Simulation summary

Task: estimate the transition-state theory on r2SCAN+rVV10 result for Mo(CO)6 adsorbed on a full inhibitor layer of 2,2,6,6-tetramethyl-3,5-heptanedione (enol) (bound by Hthd + OH* → C11H19O2* + H2O; 1.4 per nm²), less one molecule per cell, on a-SiO$_2$ slab with 4.1 surface OH per nm² (1.45 nm² cell) (remark: not checked against measurements; one patch of a glass that a learned potential made; the slab has a lower form; with estimated vibrations).
Answer: k$_B$ T² d ln k$_{des}$/dT for molecular desorption at 250 °C 0.73 eV, log10 of the prefactor of molecular desorption in s⁻¹ at 250 °C 16.4, log10(k$_{des}$/s⁻¹) for molecular desorption at 150 °C 7.7, log10(k$_{des}$/s⁻¹) for molecular desorption at 250 °C 9.4 and log10(k$_{des}$/s⁻¹) for molecular desorption at 350 °C 10.5